Computed values

With HSE06+rVV10 on r²SCAN+rVV10 geometries, we obtain for Rh adatom on free-standing graphene with a divacancy having 4 edge C atoms substituted by N (remark: the same calculation in r2SCAN+rVV10 missed its lab check) an adsorption energy at the most stable site, relative to the isolated atom (positive = bound) of 6.90 eV and an energy at the most stable site relative to an adatom on the pristine sheet of -5.63 eV.
With RPBE//rev-vdW-DF2, we obtain for the reaction Mo(C6H6)(CO)3* → Mo(cyclo[CCHCHCHCHCH])(CO)3* + H* on Mo(110) precovered with 11.4 O per nm² (1.75 nm² cell) (remark: the layer has a lower arrangement that the search missed; the layer rearranges into a higher form than its reference, and a lower one may exist; the clean surface's cell may differ in width; it binds differently on the clean surface) a ΔEa,app (covered − clean), with gas-phase reference states of 4.66 eV.
Calculations on the reaction Ru(chd)(CO)3* + O* → Ru(chd)(CO)2* + CO2* on Ru(0001) precovered with 5.0 O per nm² (1.59 nm² cell, chd: 1,3-cyclohexadiene) with r²SCAN+rVV10//rev-vdW-DF2 (remark: the same calculation in rev-vdW-DF2 missed its lab check on clean surfaces' barriers; the barrier may be too low, as DFT didn't follow the whole path; DFT didn't follow the whole path) yield an activation barrier with respect to the separately adsorbed reactants of 1.83 eV.
With ωB97M-V//ωB97X-D3(BJ), we obtain for the gas-phase reaction Si(CH3)2(N(CH3)2)2 + Si(NH2)4 → Si(CH3)2(N(CH3)2)(NHSi(NH2)3) + HN(CH3)2 (second reactant: a molecular model of an amino group; surface modeled: silicon nitride) (remark: not checked against measurements) a heat of reaction ΔH at 298 K of -15.5 kJ/mol, a ΔG of reaction at 100 °C and 1 bar of -16.5 kJ/mol, a ΔG of reaction at 200 °C and 1 bar of -16.4 kJ/mol, a ΔG of reaction at 300 °C and 1 bar of -16.2 kJ/mol and a ΔG of reaction at 400 °C and 1 bar of -15.9 kJ/mol.
Calculations on the gas-phase reaction Ru(iPr-amd)2(CO)2 → Ru(iPr-amd)2(CO) + CO (iPr-amd: N,N'-diisopropylacetamidinato) with ωB97M(2)//PBE0-D3(BJ) (remark: this method missed its lab check) yield a bond dissociation energy at 298 K (as an enthalpy) of 200.0 kJ/mol.
With RPA@PBEsol//r²SCAN+rVV10, we obtain for MeOH adsorbed on Si(100)-(2×1), with one OH and one H on each dimer, and every OH on the same side of the row (coverage 0.85 per nm², intact) (remark: not checked against measurements) an adsorption energy E_ads (negative = exothermic) of -0.61 eV.
With ωB97M-V without VV10//ωB97X-D3(BJ), we obtain for gaseous SeOBr (name: bromooxoselenium) an electric dipole moment of 2.31 D.
Calculations on the gas-phase reaction TiCl3(OMe) → TiCl2(OMe) + Cl with a collision-limit estimate on PBE0-D3(BJ) (remark: not checked against measurements) yield an upper-bound log10 k(p→∞) at 200 °C, with k in s⁻¹ of -24.2, an upper-bound log10 k(p→∞) at 300 °C, with k in s⁻¹ of -16.8 and an upper-bound log10 k(p→∞) at 400 °C, with k in s⁻¹ of -11.7.
Calculations on the reaction Si-H* + SiMe3(NMe2) → Si-SiMe3* + HNMe2 (ligand exchange on a hydrogen-ended surface) on Si0.5Ge0.5(100)-(2×1), with one H on each dimer atom (1.22 nm² cell) with r²SCAN+rVV10 (remark: one random arrangement of the alloy) yield a R(H-N) in the transition-state geometry, new bond of 1.02 angstrom, a TS distance between the two Si atoms that become bonded of 2.58 angstrom, a d(Si–H) at the TS (bond cleaved) of 2.60 angstrom, a d(Si–N) at the TS (bond cleaved) of 2.30 angstrom and a lower bound on ν_imag at the transition state of 69 cm^-1.
Calculations on the reaction As (second layer) + Ge (top layer) → As (top layer) + Ge (second layer) (direct exchange between the top two layers; the two bonded atoms swap places directly, with no adatom or vacancy to help) on clean Si(001)-2×1, with its top layer of Ge (2.36 nm² cell) with transition-state theory on r²SCAN+rVV10 (remark: not checked against measurements; its electronic state is in doubt) yield a log10 of the rate coefficient for crossing the barrier, in s⁻¹, at 400 °C of 2.1, a log10 of the rate coefficient for crossing the barrier, in s⁻¹, at 600 °C of 4.6, a log10 of the rate coefficient for crossing the barrier, in s⁻¹, at 800 °C of 6.3 and a log10 of the rate coefficient for crossing the barrier, in s⁻¹, at 1000 °C of 7.4.
With transition-state theory on rev-vdW-DF2//r²SCAN+rVV10, we obtain for the reaction Hf(OtBu)4 → C16H35HfO4* + H* (by C-H scission; Hf(OtBu)4 = tetrakis(tert-butoxo)hafnium) at a full inhibitor layer of ethanol (bound by EtOH → C2H5O* + ½ H2; 6.7 per nm²), less one molecule per cell, on bare (110) face of tungsten (1.48 nm² cell, gas at 10 Pa) (remark: not checked against measurements; an unconfirmed saddle; the inhibitors move aside, over an unknown barrier; the reference layer relaxed to a lower form; with estimated vibrations) an Arrhenius activation energy of the surface reaction starting from the adsorbed state at 250 °C of 2.01 eV, a log10 of the first-order rate constant for reaction of the adsorbed species, in s⁻¹, at 250 °C of -9.6, a log10(k_rev/s⁻¹) at 250 °C of 6.5 and a log10 of the probability of reaction per gas-surface collision at 250 °C of -23.9.
Calculations on the gas-phase reaction BMe3 + H2O → BMe2(OH) + CH4 with r²SCAN-D4//PBE0-D3(BJ) (remark: not checked against measurements; the barrier from the reactants' complex may be much higher) yield a HTS − ΣH(separated reactants) at 298 K, one step of 72.1 kJ/mol.
With HSE06-D3//r²SCAN+rVV10, we obtain for trimethyl(pyrrolidino)silane adsorbed on amorphous SiO2 with 4.1 OH per nm² (coverage 0.69 per nm², intact) (remark: the same calculation in r2SCAN+rVV10 missed its lab check; one small patch, and a learned potential made the glass; the surface is metastable, as it has a lower form; at best metastable, as a reacted form is lower in r2SCAN+rVV10) an adsorption energy E_ads (negative = exothermic) of -1.23 eV.
With ωB97M-V/SMD//B3LYP-D4, we obtain for Ge–Si bond cleavage in GeH₂(SiH₃)-SiH₃ (a cluster model of SiGe) by HF₂⁻ in aqueous solution (3 further explicit waters, etchant at 1 mol/L, direct path with no adduct) (remark: this method missed its lab check; ωB97M-V's barriers for Ge and SiGe are far above those from measured etch rates) a gas-phase electronic contribution to the activation free energy at 25 °C of 54.5 kJ/mol, a continuum solvation correction ΔΔG_solv to the free-energy barrier at 25 °C of 60.6 kJ/mol, a contribution of the zero-point energy change to the free energy of activation at 25 °C of -3.4 kJ/mol, a thermal enthalpy correction to ΔG‡ (excluding ZPE) at 25 °C of 3.7 kJ/mol and an entropic component of the activation free energy (−TΔS, 25 °C) of 44.2 kJ/mol.
With DFT-r2SCAN, we obtain for Mg-substituted InAs (F-43m, 3.12% Mg occupancy on the In site, 5.6×10²⁰ cm⁻³) (periodic array of neutral dopants, at the undoped r2SCAN+rVV10 lattice) (remark: not checked against measurements) a direction-averaged linear strain of the lattice at zero stress of -0.089 %, a (Δa/a)/N_dopant of -1.61 Å³ and a calculated Eg(strained) − Eg(unstrained) for the dopant-induced lattice strain alone of 0.015 eV.
With DFT-r2SCAN, we obtain for hydrogen interstitial (H_i) in a-In-Ga-Zn-O with In:Ga:Zn = 5:1:6 (charge -1, as a hydroxyl whose O is bonded to Zn at 2.11 Å, In at 2.15 Å, with the next O 2.08 Å from H) (remark: a learned potential made the glass; this method's wavenumbers just missed their lab check) an O-H stretching mode frequency (harmonic) of 3670 cm^-1, an O–H bond distance of 0.968 angstrom and a QTAIM charge of H of 0.58 e.
With DFT-PBEsol, we obtain for Sr-substituted polar orthorhombic ZrO₂ with Sr on 3.12% of cation sites and 1.56% of the O sites vacant to compensate it (clamped to the polar phase's (001) plane at -2% biaxial strain, in its own lowest orientation, one quasi-random Zr31SrO63 cell) (remark: not checked against measurements) a total energy relative to the ferroelectric orthorhombic (Pca2_1) film of -22.8 meV per formula unit.
Calculations on N trapped at a vacancy of Si in IrSi in Pnma (N next to 4 Ir, host Ir displaced off the lattice sites, including the vacancy's formation, N taken from NH3 with release of H2, removed Si referred to the pure element) with DFT-r2SCAN (remark: not checked against measurements) yield a solution energy without ZPE correction of 5.26 eV and an E_sol (with ZPE) of 4.84 eV.
With ωB97M-V//ωB97X-D3(BJ), we obtain for gaseous Fe(O2CH)⁻ (anion of: (formato)iron) a ground-state spin multiplicity (2S + 1) of 5.
Calculations on rutile TiO2 with 1 Sr for Ti and 2 interstitial H in 8 formula units (lowest arrangement found, stress-free, space group Cm, the ideal rutile cell's axes a ≤ b, single domain at 0 K and fixed strain) with DFT (LDA) (remark: the same calculation in r2SCAN+rVV10 missed its lab check; the rutile cell is partly reconstructed; functionals disagree on how polar it is; one mode may be slightly unstable; undoped rutile TiO2 comes out much too soft) yield a secant permittivity along b between ±1 MV/cm of 55.1, a P_ind along b (E = 1 MV/cm, stiffer sense) of 4.73 μC/cm², an energy storage density at 1 MV/cm along b, in the stiffer direction of 2.34 J/cm³, an induced polarization along b at 1 MV/cm for the field polarity with the larger response of 4.84 μC/cm² and an ESD at 1 MV/cm along b (softer bias polarity) of 2.42 J/cm³.
Calculations on the reaction La-O + H2O → La-OH + H-O of one molecule with one La-O bond in amorphous La2Si2O7 (at one 2.51 Å bond picked as typical, with the attacked La bonded to 7 O, and the leaving O to 1 Si and 2 La at angles of 97° and 136° to the bond) with transition-state theory on r²SCAN+rVV10 (remark: not checked against measurements; a learned potential made the glass; other bonds change too; may be several orders of magnitude too high; the search is unsure in glasses with a metal; no tunnelling or back reaction) yield a log₁₀ of the elementary-step rate constant in s⁻¹ once the molecule has reached the bond, at 25 °C of 3.5 and a log10 of the rate in s⁻¹, normalized per bond, at the equilibrium gas loading for 1 bar and 25 °C of 0.0.
Calculations on an O atom (bonded to 2 In and 2 Zn; 2.43 Å from the defect) at an O vacancy (charge +2; the missing O was bonded to 3 In and 2 Zn; nearest metals Zn at 2.2 Å, In at 2.4 Å, In at 2.4 Å, Zn at 2.4 Å and In at 2.6 Å) in a-In-Zn-O (cation ratio In:Zn = 1:2) with DFT-r2SCAN (remark: not checked against measurements; a learned potential made the glass; without the cell's charged background, about 0.2 eV higher per unit of positive charge; with the core hole its sign may differ) yield an initial-state O 1s core-level binding energy shift relative to the O average in the defect-free film of -0.11 eV and an initial-state ΔBE(O 1s) vs. the same atom without the defect of 0.51 eV.
With PBEsol ΔSCF on r²SCAN geometries, we obtain for Mg_{Zr} in monoclinic ZrO₂ in P2₁/c, no. 14 (charge 0, atom: Zr with 6 O at 2.06 to 2.23 Å, 3.7 Å from the defect) (remark: such values missed their lab check, which had only other elements) a Zr 3d binding energy shift with respect to the pristine bulk of 0.03 eV.
Calculations on Mo_{Cd} in wurtzite CdS (with the pure elements as reservoirs) with DFT-HSE06 (remark: a hybrid suits this metal reservoir poorly; not checked against measurements) yield a defect formation energy at mid-gap of 1.67 eV, a ground-state defect charge for EF − EV = Eg/2 of 2 e, a defect formation energy of the +2 charge state for EF at the valence band edge of -0.56 eV, a defect formation energy of the +1 charge state for EF at the valence band edge of 0.75 eV and a defect formation energy of the 0 charge state for EF at the valence band edge of 2.65 eV.